Simulation summary

With DFT (LDA), we obtain for an atomically thin sheet of RhAsI in P3m1 (3 layers) a near-Fermi-level density of states (DOS, window half-width ≈ 0.2 eV) of 0.575 states/eV per atom.
Calculations on the (100) surface of TiSi in Cmmm (9.1 Å film) with LDA (VWN) (remark: doubtful: it includes the strain energy of another functional's geometry) yield a γ_surf of 2.1 J/m2.
Calculations on the (100) D023 hafnium trialuminide surface in I4/mmm (7.9 Å film) with DFT-PBE (remark: doubtful: it includes the strain energy of another functional's geometry) yield a γ_surf of 1.7 J/m2.
Calculations on the (100) facet of lanthanum copper oxyselenide (LaCuOSe) in P4/nmm (6.0 Å film) with DFT-PBEsol yield a mean nearest-neighbour distance of 2.320 Å, a z_max − z_min of the slab's atomic positions of 4.358 Å and a minimum interatomic distance of 2.240 Å.
Calculations on Sr2TiNbO6 in Fm-3m with DFT-PBEsol yield a lattice parameter a of 7.913 Å.
With SevenNet-0 (machine-learned potential), we obtain for the (100) surface of rutile VO2 in P42/mnm (4.6 Å film) a γ_surf of 0.6 J/m2.
Calculations on ordered Ge0.5Si0.5O2 in I4_1md with DFT-PBEsol yield a cell volume per atom of 9 Å³ per atom.
With PBE+D3(BJ), we obtain for an atomically thin sheet of LiO4I in I4_1/a (1 layer) a mh* (harmonic average over directions) of 2.747 m0.
Calculations on PtAu in P-6m2 with EAM (force field) yield a cell volume per atom of 17 Å³ per atom.
Calculations on InSb3Se2Te4 in Cm with SevenNet-l3i5+D3(BJ) (machine-learned potential) yield a cell volume per atom of 29 Å³ per atom.
Calculations on a lead atom occupying a scandium lattice site (site 2 of 2) in ordered Sc0.5Ga0.25Al0.25N in I-4 (25% Pb) with DFT-r2SCAN (remark: doubtful: the moment doesn't fit the electron count, so bands are partly filled on this k-mesh) yield a net spin magnetic moment per cell of 0.780 μB and a largest on-site spin moment of 0.098 μB.
With DFT-PBEsol, we obtain for the (100) ordered Hf0.5Ti0.5N surface in P4/nmm (7.8 Å film) a near-Fermi-level density of states (DOS, window half-width ≈ 0.2 eV) of 0.533 states/eV per atom.
With DFT (LDA), we obtain for a neutral missing germanium atom (site 3 of 6) in SnGe3Si3 in Imm2 (28-atom cell, from the pure elements) an energy of formation of 3.0 eV.
With HSE06@PBE, we obtain for a germanium atom occupying a silicon lattice site in ZrPtSi in F-43m (1 in 8) a theoretical largest gap near EF of 1.596 eV and a theoretical ε(lowest unoccupied) − ε(highest occupied) of 1.596 eV.
Calculations on the (010) Ta3CN2 surface in Amm2 (18.5 Å film) with DFT-PBE yield a mean nearest-neighbour distance of 2.079 Å, a z_max − z_min of the slab's atomic positions of 17.50 Å and a minimum interatomic distance of 1.984 Å.
Calculations on a neutral missing barium atom in Ba2SrTi3O9 in Pm (30-atom cell) with DFT-PBEsol (remark: doubtful: the moment doesn't fit the electron count, so bands are partly filled on this k-mesh) yield a net spin magnetic moment per cell of 0.554 μB and a largest on-site spin moment of 0.040 μB.